DFT results

DFT (r2SCAN) gives Cr1 Cu3 (#59) (-1% equibiaxial strain in (001)) an average DOS within approximately ±0.2 eV of the Fermi level of 0.440 states/eV per atom and a largest local magnetic moment (spin contribution) of 3.599 Bohr magnetons. hybrid DFT (HSE06) predicts that AlRuNi2C (P4/mmm) has an average DOS within approximately ±0.2 eV of the Fermi level of 0.305 states/eV per atom. HSEsol gives Al6 Mo1 Nb1 (#123) (-4.5% [001] uniaxial strain, lateral dimensions fixed) an average DOS within approximately ±0.2 eV of the Fermi level of 0.302 states/eV per atom, a ΔE vs. the undeformed cell of 32.16 meV per atom and a uniaxial tensile stress (negative in compression) of -15.32 GPa. DFT (r2SCAN) gives Al3 Au3 Sc1 Zr2 (#38) an average DOS within approximately ±0.2 eV of the Fermi level of 0.366 states/eV per atom. DFT (r2SCAN) predicts that Ta2W3Ni (C2) (at 8 GPa) has an average DOS within approximately ±0.2 eV of the Fermi level of 0.859 states/eV per atom. DFT (PBEsol) predicts that Sn1 V4 W4 (#44) (at 8 GPa) has an average DOS within approximately ±0.2 eV of the Fermi level of 0.925 states/eV per atom. hybrid DFT (HSE06) gives RuPd3Ni2Si3 (Amm2) an average DOS within approximately ±0.2 eV of the Fermi level of 0.329 states/eV per atom, a Hill-averaged shear modulus G_H of 57.97 GPa, a Hill-averaged Young's modulus of 159.1 GPa, a Poisson's ratio (Hill) of 0.372, a longitudinal wave velocity of the polycrystalline aggregate of 5.651 km/s and a S-wave velocity of the polycrystalline material of 2.549 km/s. DFT (PBEsol) predicts that Al3 Fe2 Ni1 (#123) (at the lattice parameters of Fe2IrAl3) has an average DOS within approximately ±0.2 eV of the Fermi level of 0.823 states/eV per atom, a spin polarization around the Fermi energy of -57.25 % and a largest local magnetic moment (spin contribution) of 0.489 Bohr magnetons.